At the PBE0-D3(BJ) level, gaseous [YF3]2 shows a closest Y-F separation between the central atom and its ligands of 1.979 Å, a r_max(Y–F), central atom to ligand of 2.190 Å, an IAO net atomic charge on the central yttrium atom of 1.67 e, a central-atom Y charge from Bader charge analysis of 2.35 e and an interatomic distance between the two central atoms of 3.511 Å.